Calculations on the Hf_{In}–F_{i} complex in bixbyite In2O3 (charge +1, spin 1/2, on the In site with 6 O at a mean 2.19 Å, about C1 symmetry, nucleus: In with 6 O at 2.11 to 2.24 Å, 4.61 Å from the atom with the most spin) with DD-PBE0 on HSE06 geometries (remark: a lower, rearranged state exists) yield a ¹¹⁵In nuclear quadrupole coupling constant of 110 MHz and a Voronoi spin population of the atom of 0.000 electrons.

With HSE06, we obtain for Re_{Ga} in ZnGaInO4 (P2/m, No. 10) (Ga and Zn ordered in rows, charge +2, spin 1, about Cs symmetry, nucleus: In with 6 O at 2.15 to 2.31 Å, 3.69 Å from the atom with the most spin) a ¹¹⁵In nuclear quadrupole coupling constant of 219 MHz, an EFG asymmetry parameter η of 0.49, a Voronoi spin population of the atom of 0.005 electrons, a spin-up minus spin-down s occupation in the atom's PAW sphere of 0.002 electrons, a net p-electron spin within the atom's projector augmented-wave sphere of 0.002 electrons and a d contribution to the site's PAW-sphere spin magnetisation of 0.001 electrons.